{"formula": "fluorosilicate glass (SiOF) with 7% F (modelled as Si36F8O68)", "case": "one H2 molecule, at one cell's bottleneck, in a ring of 7 Si and 7 O atoms, centred 2.06 Å from the nearest atom of the undisturbed glass, closest contact H to O 2.37 Å", "xc": "PBE0-D3(BJ) on r2SCAN+rVV10 geometries", "remark": "not checked against measurements; the glass is a bond-switching model", "activation energy for permeation, from the gas phase to the top of the easiest path through the glass [eV]": 0.23, "Ea for diffusion (highest transition state on the easiest route through the glass vs. the most stable site) [eV]": 0.37}
{"formula": "dissociative electron ionisation of isolated InCl(PH3) (products: InCl, PH3⁺, 2 e⁻)", "xc": "ωB97M-V//ωB97X-D3(BJ)", "remark": "not checked against measurements", "thermochemical reaction threshold ΔE(0 K) [eV]": 10.01}
{"formula": "aqueous cleavage of the Si-H bond of Si(SiH3)3-H (a cluster model of silicon) by HF2⁻ with NH4⁺", "case": "1 M pre-complexed etchant, +3 explicit H2O, associative route", "xc": "LC-ωPBE-D3(BJ)/SMD//B3LYP-D4", "remark": "this method missed its lab check", "free energy of the pre-reaction complex with respect to the isolated reactants at 25 °C [kJ/mol]": 26.3, "Gibbs free energy of the first transition state (Si-F bond formation) relative to the separated reactants at 25 °C [kJ/mol]": 87.0, "Gibbs free energy of the intermediate (adduct) relative to the separated reactants at 25 °C [kJ/mol]": 78.4, "G(TS2) − G(separated reactants) for the Si–H bond-breaking and H-transfer step at 25 °C [kJ/mol]": 91.5, "G_rel of the product complex (25 °C, reference: infinitely separated reactants) [kJ/mol]": -24.2}
{"formula": "non-crystalline In–Ga–Zn oxide with [In]:[Ga]:[Zn] = 2:3:1", "case": "O atom (bonded to 1 In, 1 Ga and 2 Zn; 3.41 Å from the defect) at an O vacancy (charge +2; the missing O was bonded to 1 In, 1 Ga and 1 Zn; nearest metals In at 2.8 Å, Zn at 2.9 Å, Ga at 3.1 Å, In at 3.3 Å and Ga at 3.5 Å)", "xc": "r2SCAN", "remark": "such values missed their lab check; a learned potential made the glass; includes a lasting rearrangement of the glass", "¹⁷O QCC (C_Q) [MHz]": 1.64, "ηQ": 0.20}